Crystal & Space group & Functional & High-frequency dielectric constant ε$_∞$ & Index of refraction & Linear birefringence & Normal-incidence reflectance below the band gap & α$_e$ [Å³ per formula unit] \\
\hline
CaGa$_2$P$_2$ & P6$_3$/mmc, no. 194 & DFT-HSE06 & 9.86 & 3.14 & 0.036 & 0.267 & 18.7 \\